[DFT-r2SCAN] Ru in P6_3/mmc, No. 194, interstitial B paired with interstitial H, 96-site supercell, 5.15 Å apart, sharing no host neighbours, B beside 6 Ru, H beside 6 Ru: excess relaxation volume of the pair over the two separated defects combined = 0.0 Å3, largest displacement among the host lattice atoms = 0.13 Å, q_Bader(B) = -0.04 e, nearest B–Ru separation = 2.01 Å, q_Bader(H) = -0.20 e, nearest H–Ru separation = 1.93 Å
[DFT-r2SCAN] Cu in Fm-3m, No. 225, Ni_Cu + C_i defect complex, 108-site supercell, 4.03 Å apart, sharing 1 host neighbour, C beside 6 Cu: excess relaxation volume of the pair over the two separated defects combined = 0.0 Å3, largest displacement among the host lattice atoms = 0.12 Å, q_Bader(Ni) = -0.07 e, nearest Ni–Cu separation = 2.46 Å, Ni off-site displacement = 0.04 Å, q_Bader(C) = -0.93 e
[DFT-r2SCAN] Mo in Im-3m, No. 229, Al_Mo + H_i defect complex, 108-site supercell, 3.62 Å apart, sharing 1 host neighbour, H beside 4 Mo: excess relaxation volume of the pair over the two separated defects combined = 0.0 Å3, largest displacement among the host lattice atoms = 0.09 Å, q_Bader(Al) = 1.05 e, nearest Al–Mo separation = 2.75 Å, Al off-site displacement = 0.01 Å, q_Bader(H) = -0.52 e